First-principles data

Formula & Space group & Case & Theory & Remark & Result \\
\hline
HfGeO$_{4}$ & P2$_{1}$2$_{1}$2 & - & r2SCAN & - & hole eff. mass (directional harmonic avg.) 1.544 mₑ \\
La$_{6}$As$_{2}$PSb$_{3}$ & C2/m & - & PBEsol & - & DOS within ~0.4 eV of E$_{F}$ 0.231 states/eV per atom; Γ-point frequency of the computational cell's topmost phonon branch 206.6 cm^-1; energy of mixing ΔE$_{mix}$ (reference states: La$_{2}$AsSb and La$_{2}$PSb, both in space group R$\bar{3}$m) 1.068 meV atom⁻¹ \\
Hg4 S1 Se1 Te2 & #121 & uniaxial strain ε = +2.4% along [110] & optB88-vdW & - & E(ε) − E(0) 1.924 meV atom⁻¹; uniaxial stress (tension positive) 0.795 GPa \\
IrSiSe & P2$_{1}$/c & - & PET-MAD-S 1.6 (machine-learned potential) & - & V/N 17.4 Å3/atom \\
BeMg3SeTeS2 & Cm & - & PET-OMat-S+D3(BJ) (machine-learned potential) & - & V/N 23.1 Å3/atom \\
infinite-layer LaNiO$_{2}$ & - & under biaxial strain of -2.4% in the (001) plane, other dimensions fixed & r2SCAN & doubtful & lowest zone-centre optic mode frequency (negative when imaginary) 108.0 cm^-1 \\
MnPb$_{2}$ & I4/mcm & +4.5% shear, axes [110] and [001] & MS1 & - & DOS within ~0.2 eV of E$_{F}$ 0.550 states/eV per atom; largest local spin magnetic moment μ$_{spin}$ 4.023 Bohr magnetons \\
CaMgK$_{2}$I$_{6}$ & Pm & - & rVV10 & - & B$_{0}$ 17 GPa \\